r²SCAN ΔSCF on r²SCAN+rVV10 geometries run on Si0.5Ge0.5(100) with Si–OH and Ge–H on every dimer, alternating sides along the dimer row, surface Si atom (bonded to O, Si and 2 Ge; 1.6 Å below the surface's top heavy atom; one of 2 alike) (remark: one random arrangement of the alloy) finished: silicon 2p3/2 ionisation energy referred to the vacuum level and calibrated against one measured line = 104.53 eV, ΔEB(Si 2p3/2) relative to the substrate line = 0.89 eV, ΔBE_initial(Si 2p3/2) vs. substrate peak = 0.51 eV, final-state component of the Si 2p3/2 CLS (referenced to the substrate line) = 0.38 eV
r²SCAN+rVV10 run on hydrogenated silicon nitride glass (SiN:H, H atomic fraction 20%) represented by Si44N62H26, one triplet O2 molecule, at the bottleneck found in one amorphous cell, encircled by 9 Si and 9 N atoms, centered 1.79 Å from the closest unperturbed network atom, O and H making the closest contact at 1.99 Å (remark: not checked against measurements; the glass is a bond-switching model; the search can miss sites where the gas takes an electron or reacts; for the intact gas, which may also react with the glass) finished: permeation barrier (highest point on the lowest-barrier path through the glass, relative to the free gas) = 0.73 eV, energy barrier for diffusion along the easiest path through the glass (highest point minus lowest-energy site) = 1.07 eV, ZPVE contribution to the permeation energy barrier = 0.04 eV
DFT-HSE06 run on quartz (SiO2) (space group P3221), C_Si-V_Si associate, charge -3, spin 1/2, about C1 symmetry, nucleus: O with 1 Si at 1.58 Å, 2.26 Å from the atom with the most spin (remark: HSE06, which gave the structure, may spread the hole too far) finished: ¹⁷O A-tensor eigenvalue of smallest magnitude = -79.4 MHz, oxygen-17 hyperfine interaction tensor eigenvalue with the middle absolute value = -79.8 MHz, ¹⁷O principal hyperfine coupling constant (largest in magnitude) = -241 MHz, core contribution to the ¹⁷O Fermi contact term = 44.6 MHz
rev-vdW-DF2//r²SCAN+rVV10 run on amorphous AlF3, reaction Al* + 3 F* + 2 H(Me2amd)(g) → Al vacancy + AlF(Me2amd)2(g) + 2 HF(g) (Me2amd = N,N'-dimethylacetamidinate) at a top Al atom (originally bonded to 5 F), 1.39 nm² cell (remark: r2SCAN+rVV10 missed its lab check on which materials etch; one site of one small amorphous model) finished: ΔE_overall per atom removed = 3.93 eV
ωB97X-D3(BJ) run on gaseous GeMeEt⁻, doublet, anion of: ethyl(methyl)germanium finished: central atom–ligand distance d(Ge–C) = 2.052 Å, θ_C-Ge-C = 94 deg
PBEsol + Boltzmann transport with a constant mean free path run on Y5Pt3 (space group P63/mcm), structure optimized with r2SCAN (remark: the same calculation in r2SCAN missed its lab check; the mean Hall coefficient's sign depends on the scattering that is assumed; so anisotropic that a polycrystal's value can lie far from the mean) finished: apparent carrier concentration from the magnitude of the mean Hall coefficient at 295 K = 19.9 ×10²² cm⁻³, Hall mobility at 295 K normalized to a 1 nm mean free path = 0.152 cm² V⁻¹ s⁻¹
optB88-vdW//rev-vdW-DF2 run on the reaction cyclo[CCCH2CH2CHCHCH2CH]* → cyclo[CCCH2CHCHCHCH2CH]* + H* on Rh(211) (remark: not checked against measurements) finished: reaction energy for separately adsorbed reactants and products = -0.05 eV
r²SCAN+rVV10 run on clean Si(001)-2×1, reaction SiHCl3(g) → SiHCl2* + Cl* (dissociative adsorption; the two halves go to the two atoms of one dimer) at whichever two nearby dimer atoms give the lowest path (bare Si and bare Si), 2.36 nm² cell finished: ZPE shift of the forward reaction barrier, from the adsorbed state = -0.01 eV, ZPE(TS) − ZPE(separated reactants) = 0.00 eV, ΔZPE_ads before reaction = 0.01 eV, change in the product's energy relative to the separated reactants on including ZPE = 0.03 eV